## F-terminated bixbyite In$_{2}$O$_{3}$(111) (3.4 F nm⁻²), reaction In* + 3 F* + 2 HBr(g) → In vacancy + InFBr2(g) + 2 HF(g) at a top In atom (originally bonded to 3 O and 3 F), 1.78 nm² supercell
ωB97M-V//r²SCAN+rVV10 results
remark: r2SCAN+rVV10 missed its lab check on which materials etch
energy change of the overall reaction per etched atom: 4.93 eV

## bulk ZnCl2 (space group Pna21), etch reaction ZnCl2(s) + 2 CO(g) → ZnCl2(CO)2(g)
RPBE//r²SCAN+rVV10 results
remark: only r2SCAN+rVV10 has a lab check's verdict
energy change of the overall reaction per etched atom: 0.42 eV

## am-HfO$_{2}$ with 6.7 F per nm² of surface, reaction Hf* + 4 F* + 3 H2(g) → Hf vacancy + HfH3F(g) + 3 HF(g) at a top Hf atom (originally bonded to 5 F and 1 O), 1.19 nm² supercell
rev-vdW-DF2//r²SCAN+rVV10 results
remark: r2SCAN+rVV10 missed its lab check on which materials etch; one patch of a glass that a learned potential made; the surface is metastable, as it has a lower form
energy change of the overall reaction per etched atom: 10.23 eV

## bulk CuCl2 (space group C2/m), etch reaction CuCl2(s) + 2 THF(g) → CuCl2(THF)2(g)
rev-vdW-DF2//r²SCAN+rVV10 results
remark: only r2SCAN+rVV10 has a lab check's verdict
energy change of the overall reaction per etched atom: 0.35 eV

## fivefold site of ScF$_{3}$(100), reaction Sc* + 3 F* + SiI4(g) → Sc vacancy + ScF2I(g) + SiFI3(g) at a top Sc atom (originally bonded to 5 F), 1.62 nm² supercell
r²SCAN+rVV10 results
remark: this method missed its lab check on which materials etch; the vacancy's form may be peculiar to r2SCAN+rVV10
energy change of the overall reaction per etched atom: 5.00 eV

## LaF$_{3}$ (bulk) (space group P-3c1), etch reaction LaF3(s) + 3 H(Me2amd)(g) → La(Me2amd)3(g) + 3 HF(g) (Me2amd = N,N'-dimethylacetamidinate)
rev-vdW-DF2//r²SCAN+rVV10 results
remark: only r2SCAN+rVV10 has a lab check's verdict
energy change of the overall reaction per etched atom: 5.77 eV

## β-ZrF$_{4}$(100) with one ZrF$_{4}$ adunit, reaction Zr* + 4 F* + 2 HCl(g) → ZrF2Cl2(g) + 2 HF(g) at the added Zr atom (originally bonded to 6 F), 1.54 nm² supercell
HSE06-D3(BJ)//r²SCAN+rVV10 results
remark: r2SCAN+rVV10 missed its lab check on which materials etch
energy change of the overall reaction per etched atom: 1.93 eV

## bulk LaCl3 (space group P63/m), etch reaction LaCl3(s) + TMEDA(g) → LaCl3(TMEDA)(g) (TMEDA = tetramethylethylenediamine)
RPBE//r²SCAN+rVV10 results
remark: only r2SCAN+rVV10 has a lab check's verdict
energy change of the overall reaction per etched atom: 0.16 eV

## fluorinated monoclinic HfO2(-111), with 18.3 F per nm², reaction Hf* + 4 F* + 3 HNMe2(g) → Hf vacancy + HfF(NMe2)3(g) + 3 HF(g) at a top Hf atom (originally bonded to already come out onto the surface, 6.3 Å from its site, and has 6 F), in a rebuilt form of the surface, 1.31 nm² cell
rev-vdW-DF2//r²SCAN+rVV10 results
remark: r2SCAN+rVV10 missed its lab check on which materials etch; the surface has many rebuilt forms, and lower ones may exist; the surface is metastable, as it has a lower form
energy change of the overall reaction per etched atom: 5.55 eV

## NiO (bulk) (space group Fm-3m), etch reaction NiO(s) + 2 CH3OH(g) → Ni(OCH3)2(g) + H2O(g)
HSE06-D3(BJ)//r²SCAN+rVV10 results
remark: only r2SCAN+rVV10 has a lab check's verdict
energy change of the overall reaction per etched atom: 2.49 eV

## α-AlF$_{3}$(01$\bar{1}$2) (CN = 5 site), reaction Al* + 3 F* + H2(g) → Al vacancy + AlHF2(g) + HF(g) at a top Al atom (originally bonded to 5 F), 1.92 nm² supercell
r²SCAN+rVV10 results
remark: this method missed its lab check on which materials etch
energy change of the overall reaction per etched atom: 7.32 eV

## fluorinated β-Ga2O3(010), with 11.6 F per nm², reaction Ga* + 3 F* + CH3OH(g) → Ga vacancy + GaF2(OCH3)(g) + HF(g) at a top Ga atom (originally bonded to 3 F and 2 O), 1.37 nm² cell
rev-vdW-DF2//r²SCAN+rVV10 results
remark: r2SCAN+rVV10 missed its lab check on which materials etch; the surface is metastable, as it has a lower form
energy change of the overall reaction per etched atom: 4.16 eV

## fluorinated w-ZnO(10$\bar{1}$0) (11.9 F/nm²), reaction Zn* + 2 F* + Hdmae(g) → Zn vacancy + ZnF(dmae)(g) + HF(g) (dmae = 2-dimethylaminoethoxide) at a top Zn atom (originally bonded to 4 F and 1 O), 1.34 nm² supercell
RPBE//r²SCAN+rVV10 results
remark: r2SCAN+rVV10 missed its lab check on which materials etch; the surface is metastable, as it has a lower form
energy change of the overall reaction per etched atom: 1.37 eV

## GaF$_{3}$(01$\bar{1}$2) with a single GaF$_{3}$ unit added, reaction Ga* + 3 F* + 2 HCl(g) → GaFCl2(g) + 2 HF(g) at the added Ga atom (originally bonded to 6 F), 2.01 nm² supercell
r²SCAN+rVV10 results
remark: this method missed its lab check on which materials etch
energy change of the overall reaction per etched atom: 2.20 eV

## amorphous form of ZrF$_{4}$, reaction Zr* + 4 F* + 2 HCl(g) → Zr vacancy + ZrF2Cl2(g) + 2 HF(g) at a top Zr atom (originally bonded to 6 F), 1.39 nm² supercell
HSE06-D3(BJ)//r²SCAN+rVV10 results
remark: r2SCAN+rVV10 missed its lab check on which materials etch; one site of one small amorphous model
energy change of the overall reaction per etched atom: 3.02 eV

## (10$\bar{1}$4) facet of NiCl$_{2}$, reaction Ni* + 2 Cl* + 2 CF3COOH(g) → Ni vacancy + Ni(CF3COO)2(g) + 2 HCl(g) at a top Ni atom (originally bonded to 5 Cl), 1.44 nm² supercell
r²SCAN+rVV10 results
remark: this method missed its lab check on which materials etch; another spin state is close in energy
energy change of the overall reaction per etched atom: 3.77 eV